Computed values

* gas-phase reaction ZnMe(NC4H8) → ZnMe + NC4H8, NC4H8: pyrrolidino: a collision-limit estimate on ωB97M-V//PBE0-D3(BJ) (remark: not checked against measurements) log10 of the upper-bound first-order rate constant (s⁻¹) in the high-pressure limit at 200 °C -13.0, log10 of the upper-bound first-order rate constant (s⁻¹) in the high-pressure limit at 300 °C -7.5, log10 of the upper-bound first-order rate constant (s⁻¹) in the high-pressure limit at 400 °C -3.6
* perovskite NaNbO3, stress-free, space group R3c, pseudocubic axes a ≤ b ≤ c: DFT-LDA (remark: not checked against measurements; functionals give different space groups) mean polar off-centring of niobium along the a axis 0.107 Å, mean Nb polar displacement along the b axis 0.107 Å, average Nb polar off-centering along c 0.107 Å
* Co(0001) with 25% of its top-layer atoms replaced by Cu: RPBE (remark: the added element's arrangement is assumed) mean d-band energy of surface-layer Co relative to the Fermi energy -1.37 eV, mean d-band energy of surface-layer Cu relative to the Fermi energy -2.53 eV
* CH₃CH(CH₃)O adsorbed on Si-terminated TiSi₂(111) (Strukturbericht C54): RPBE//rev-vdW-DF2 (remark: the same calculation in rev-vdW-DF2 missed its lab check) ΔE_form with CH₄, H₂O and H₂ gases as the energy reference 2.26 eV
* reaction Al(CH3)ClF* → Al(CH3)F* + Cl* on γ-TiAl(110): non-spin-polarized r2SCAN+rVV10//rev-vdW-DF2 in VASP (remark: the same calculation in rev-vdW-DF2 missed its lab check; these minima needn't be the lowest) forward reaction barrier relative to the local minimum directly before the TS 0.305 eV, intrinsic reverse barrier from the local minimum adjoining the transition state on the product side 0.051 eV
* bare Ir(111), Sn atom (in C6H18N3Sn; bonded to 3 N, and to Ir of the surface) of reacted Sn(NMe2)4 (split into C6H18N3Sn (on Ir) and C2H6N (on Ir)), coverage 0.98 per nm²: PBEsol ΔSCF on r2SCAN+rVV10 geometries (remark: its lab check passed, but had no case like this; its calibration, in a metal, may not carry over; other products may be lower) binding energy of the Sn 3d5/2 photoemission line (zero at the Fermi level, calibrated using one measured line) 485.63 eV
* the gas-phase dissociative ionization e⁻ + GeMe2Cl2 → GeMeCl2⁺ + CH3 + 2 e⁻: PBE0-D3(BJ)//ωB97X-D3(BJ) (remark: not checked against measurements) thermochemical onset at 0 K 10.95 eV
* La-doped wurtzite Al₀.₇₅Sc₀.₂₅N with La on 16.7% of cation sites, stress-free, one quasi-random Al28Sc12La8N48 cell: r2SCAN+rVV10 mean Z*_⊥(N), perpendicular to c -2.98 e, average Born effective charge of N along the c axis -3.08 e
* H-terminated Si(001)-(2×1), reaction SiH2(g) + H* → SiH3* (insertion in a surface bond) at a surface Ge atom next to Si, 2.36 nm² cell: r2SCAN+rVV10 (remark: a structure isn't fully relaxed) zero-point energy correction to the reaction energy from the separated reactants to the product 0.16 eV
* diamond cubic Si [Fd-3m], Sb on Si's site next to interstitial Cl, net spin 1 μB at charge +1 and 0 μB at charge 0, in a metastable form at charge +1: HISS (remark: it has rearranged away from the named sites; one charge is never the lowest (negative U); the pair isn't bound at some charges; one vibration describes it poorly; such values missed their lab check) S_HR in charge state +1, from the geometry of charge state 0 13, effective harmonic phonon energy of the q = +1 potential energy curve in the +1/0 configuration coordinate diagram 14 meV, S_HR in charge state 0, from the geometry of charge state +1 14, effective harmonic phonon energy of the q = 0 potential energy curve in the +1/0 configuration coordinate diagram 14 meV, full width at half maximum of the emission band at 0 K for electron capture at charge +1 0.04 eV, full width at half maximum of the emission band at 0 K for hole capture at charge 0 0.04 eV
* reactant complex of the gas-phase reaction Si(CH3)2(N(CH3)2)2 + Si(OH)(NH2)3 → Si(CH3)2(N(CH3)2)(OSi(NH2)3) + HN(CH3)2, singlet; second reactant: a molecular model of a silanol on nitride; surface modeled: silicon nitride: ωB97X-D3(BJ) entropy minus the summed entropies of the isolated reactants, all at 1 bar and 298 K -187.1 J/(mol K), Hirshfeld charge of the first reactant fragment 0.09 e
* amorphous SiO2 with 4.1 OH per nm², methoxo(methyl)bis(methylcyclopentadienyl)hafnium adsorbed on a full inhibitor layer of acetic acid (bound by AcOH + OH* → C2H3O2* + H2O; 3.4 per nm²), less one molecule per cell,, 1.45 nm² cell: r2SCAN+rVV10 (remark: one patch of a glass that a learned potential made; the slab has a lower form) d(O_ads–H_surf), shortest 1.62 Å, height of the precursor Hf atom above the topmost heavy atom of the undisturbed layer 0.1 Å, net QTAIM (Bader) charge of the adsorbed species 0.06 e